DFT results

polar Pca2₁ Hf0.5Zr0.5O2 containing Gd on 12.5% of cation sites together with compensating O-site vacancies on 3.12% of O sites, epitaxially strained to the (001) plane of the polar phase at 0% biaxial strain, in its own lowest-energy orientation, single Hf14Zr14Gd4O62 SQS | r2SCAN+rVV10 | effective number of nearest neighbors of Gd: 6.8 | average bond length lav of Gd: 2.320 Å | effective number of nearest neighbors of Hf: 6.5 | average bond length lav of Hf: 2.122 Å | effective number of nearest neighbors of Zr: 6.6 | average bond length lav of Zr: 2.144 Å